| Crystal | Space group | Functional | Remark | ΔH_f [eV/atom] | expt. |
|---|---|---|---|---|---|
| RbAuH2 | R-3m, #166 | PET-MAD-S 1.6 (machine-learned potential) | doubtful: it relaxed to a cell whose proportions differ from the given one's by over 8% | -0.24 | - |
| SrCd3O4 | Pm-3m | MACE-MPA-0 (machine-learned potential) | - | -1.55 | - |
| AgMg3Zn2 | Amm2, #38 | PET-OMat-S (machine-learned potential) | - | -0.10 | - |
| Lu2CuAl3 | P3m1, #156 | SG4 | - | -0.40 | - |
| Ti2Sn | P-62m | r2SCAN | - | -0.20 | - |
| ordered In0.2Ga0.8P0.6As0.4 | I-4m2, #119 | LDA | - | -0.33 | - |
| LaLuS2 | R-3m, #166 | r2SCAN+rVV10 | - | -2.38 | - |
| yttrium sesquisulfide | P-3m1, #164 | LDA | - | -2.21 | Y2S3 (P21/m): formation enthalpy = -1180 kJ/mol (298 K) |